DFT results

Q: What does Meep, on r²SCAN with the gap of HSE06 give for rhombohedral Bi₂GeS₄ (space group R-3m)?
A: The wire-grid extinction ratio (ER) at λ = 193 nm is 10.7 dB and the WGP transmission T (λ = 193 nm) is 26 %.

Q: What does r2SCAN give for SrCuZn2 (space group R-3m)?
A: The lowest principal value of ρ_e-ph at 300 K from the r2SCAN functional is 12.67 uOhm cm, the ratio of the largest to the smallest principal resistivity calculated with r2SCAN is 6.48, the phonon contribution to the resistivity at 77 K (Ziman formula, r2SCAN meta-GGA) is 3.79 uOhm cm, the phonon-limited temperature coefficient of resistivity α (r2SCAN, 300 K) is 0.343 % per K, the τ_Drude (300 K, r2SCAN) is 7.6 fs and the r2SCAN plasma frequency is 6.04 eV.

Q: What does r2SCAN give for tetragonal ScNb₅Cu₃ (space group P4/nmm)?
A: The cell volume per atom is 16.3 A^3/atom.

Q: What does r²SCAN+rVV10 give for AgBSe2 (space group I-42d)?
A: The cell volume per atom is 18.8 A^3/atom.